Computed values

monolayer SnSe2 on a polar monolayer of α-In2Se3-type Ga2Se3, 1×1 on 1×1 cells, the polar layer strained to fit, as the polar layer's dipole switches from away from SnSe2 to toward it by rev-vdW-DF2 (remark: not checked against measurements; rough, as the gap is nearly or fully closed) → energy change ΔE 1.21 meV Å⁻², change in the valence band discontinuity ΔEv (SnSe2 minus polar layer) -0.862 eV, change in the SnSe2 conduction band edge measured from the polar layer's conduction band edge -1.135 eV, change in the average electrostatic potential at the SnSe2 atoms relative to that at the polar-layer atoms 0.794 V
a-Ga-Zn-O (cation ratio Ga:Zn = 1:1), metal with a share of the trapped electrons at an O vacancy holding one H (charge -1; with two electrons trapped on metals) by r²SCAN ΔSCF (remark: not checked against measurements; a learned potential made the glass; most sites are probably less stable than at charge +1) → Ga 2p binding energy shift scatter (1σ, 8 sites where the selected atom is Ga) 0.28 eV, Zn 2p binding energy shift scatter (1σ, 4 sites where the selected atom is Zn) 0.38 eV
added carbon atom in amorphous Ti42Si8N50, in one cell, at the most stable site, with nearby atoms Si 1.89, Si 1.91, Si 1.93, Si 1.94 Å away, without zero-point energy by PBEsol on rescaled r²SCAN geometries (remark: not checked against measurements; a site's energy may be too low, if the glass itself settled; a learned potential made the glass) → solution energy at the most stable site (per atom, from diamond) -0.27 eV
dissociative electron capture by gaseous CH2Br to give CHBr⁻ and atomic hydrogen by CCSD(T)//ωB97X-D3(BJ) (remark: not checked against measurements) → thermochemical onset at 0 K 2.88 eV
hcp Ru(0001)/FeB-type HfSi(010) interface, listed from the bottom up, matched at 12:2 surface cells, strained by up to 1.7%, each crystal's close-packed rows turned from the last one's by 1° by r²SCAN + Landauer transport (remark: this method missed its lab check on sharp joins of pure metals; an idealized interface; may not be converged) → resistance–area product (RA) 5.23 fΩ m², average probability that an electron coming from the lower Ru is reflected 92.4 %, mean R for electrons entering the interface from the upper HfSi 44.3 %, Landauer conductance per unit cross-sectional area 0.1307 ×10¹⁵ S/m²
reaction Ru(Me-amd)2(CO)2* → Ru(CH3NC(CH3)NCH2)(Me-amd)(CO)2* + H* on Ru(10-15), Me-amd: N,N'-dimethylacetamidinate by optB88-vdW//rev-vdW-DF2 (remark: this method puts whole depositions too far uphill) → reaction energy at infinite separation of the adsorbed species -0.24 eV
Mo(110) (clean surface), reaction Mo(NMe2)4 → Mo(NMe2)3* + NMe2* (Mo(NMe2)4 = tetrakis(dimethylamido)molybdenum) at a full inhibitor layer of butanethiol (bound by BuSH → C4H9S* + ½ H2; 5.9 per nm²), 1.54 nm² cell, gas at 10 Pa by transition-state theory on optB88-vdW//r²SCAN+rVV10 (remark: not checked against measurements; a surface atom is drawn up, over an unknown barrier; from a constrained structure, not a true saddle; with estimated vibrations) → log10(k/s⁻¹) from the adsorbed state at 250 °C -61.5
decomposition of surface-bound CH3CH2CH2 to surface-bound CH3CH2CH and hydrogen adatom on Ir(211) by optB88-vdW//rev-vdW-DF2 (remark: the same calculation in rev-vdW-DF2 missed its lab check) → barrier height from the adsorbed reactant to the transition state 0.12 eV
α-cristobalite SiO2(101) with a surface F concentration of 4.9 × 10¹⁴ atoms/cm², etch step (*O)3SiF + HF(g) → (*O)2SiF2 + *OH (HF breaking the Si-O back bond), 1.63 nm² cell by transition-state theory on rev-vdW-DF2//r²SCAN+rVV10 (remark: r2SCAN+rVV10 missed its lab check on barriers) → log10 of the reaction rate per free site in s⁻¹ from the gas phase at 1 Torr and 25 °C -12.3, log10 of the reaction rate per free site in s⁻¹ from the gas phase at 1 Torr and 250 °C -6.0, log10 of the reaction rate per free site in s⁻¹ from the gas phase at 1 Torr and 600 °C -2.5, log10 k (k in s⁻¹, reaction from the adsorbed state, 25 °C) -5.4
gas-phase ion-pair formation e⁻ + AlBr3(py) → AlBr2(py)⁺ + Br⁻ + e⁻, py: pyridine by r²SCAN-D4//ωB97X-D3(BJ) (remark: not checked against measurements) → thermochemical onset at 0 K 6.75 eV
amorphous HfO2 surface bearing 6.7 OH groups per nm², dichlorobis(cyclopentadienyl)hafnium adsorbed on a full inhibitor layer of acetic acid (bound by AcOH + OH* → C2H3O2* + H2O; 6.7 per nm²), less one molecule per cell,, 1.19 nm² cell, gas at 10 Pa by transition-state theory on r²SCAN+rVV10 (remark: not checked against measurements; a better pose may have been missed; one patch of a glass that a learned potential made; with estimated vibrations) → log10 of the equilibrium fractional coverage of the molecular (non-dissociated) precursor state at 250 °C, ignoring its reactions -7.3
amorphous Al2O3 with 7.2 F per nm², O atom (bonded to C) of intact adsorbed CO, coverage 0.90 per nm² by HSE06 ΔSCF on r²SCAN+rVV10 geometries (remark: its lab check passed, but had no case like this; one small patch, and a learned potential made the glass; the surface is metastable, as it has a lower form; less sure, as electrons probably drifted into a level that the hole pulls down) → BE(O 1s) relative to E_vac of the surface prior to adsorption (single-line experimental calibration) 543.07 eV, O 1s core-level shift with respect to the substrate line 5.35 eV
the aqueous cleavage of the Si-Cl bond of SiH(SiH3)2-Cl (a cluster model of silicon after a halogen's etch) by water (helped by HF), 3 further explicit waters, etchant at 1 mol/L, associative path by ωB97M-V/SMD//B3LYP-D4 (remark: this method missed its lab check) → electronic energy change on forming the reactant complex from the isolated reactants -30.1 kJ mol⁻¹, electronic energy of INT (adduct) relative to infinitely separated reactants -33.1 kJ mol⁻¹, electronic energy of TS2 (Si–Cl bond cleavage and 3 H transfers) relative to separated reactants -19.7 kJ mol⁻¹, electronic energy of the post-reaction complex with respect to the separated reactants -42.5 kJ mol⁻¹
N-substituted o-Hf0.5Zr0.5O2 (Pca2₁, polar) with N on 3.12% of anion sites and compensating vacancies on 1.56% of O sites, (001) film at +2% biaxial strain, one quasi-random Hf16Zr16O61N2 cell, single domain, axis 1 the long one and 3 along the polarization as counted from fluorite by DFT-r2SCAN (remark: not checked against measurements) → piezoelectric modulus e33 -1.72 C/m2, piezoelectric modulus e31 -3.03 C/m2, piezoelectric modulus e32 -1.84 C/m2, piezoelectric modulus e15 -0.57 C/m2, piezoelectric modulus e24 0.46 C/m2
bare Rh(111) slab, surface Rh atom (bonded to 9 Rh, and to C of the adsorbate; 0.1 Å above the adsorbate-free surface's top heavy atom) beside intact adsorbed CF3COOH, coverage 1.01 per nm² by r²SCAN+rVV10 → shortest Rh–Rh bond 2.68 angstrom, longest Rh–Rh bond length 2.73 angstrom, substrate–adsorbate bond distance d(Rh–C) 2.06 angstrom
regular Si-O bond near the interface of nitrided SiO2 on 4H-SiC(11-20), 0.7 Å into the amorphous SiO2 from interface 1, total charge 0, reaction: Si-O + H2 → Si-H + H-O by r²SCAN+rVV10 + transition-state theory with a kT/h prefactor (remark: one path at one site in one model; not checked against measurements) → log10(kf/s⁻¹) with zero-point energy correction at 125 °C -18.4, log10(kf/s⁻¹) with zero-point energy correction at 400 °C -5.4, log10 k_−1 (k_−1 in s⁻¹, reverse step, ZPE-corrected) at 125 °C 7.6, log10 k_−1 (k_−1 in s⁻¹, reverse step, ZPE-corrected) at 400 °C 10.0